dielectric-dependent r²SCAN hybrid on r²SCAN geometries predicts that N on As's site at the Ga core of the Lomer edge dislocation in GaAs in F-43m (Burgers vector 1/2⟨110⟩, line along ⟨110⟩, glide plane (001), core structure: 5/7 ring, one defect per 16.0 Å of line) (remark: the same calculation in r2SCAN missed its lab check in Si; the crystal between the cell's cores is strongly sheared) has a binding energy to the dislocation (positive if they attract, charge 0) of 1.17 eV.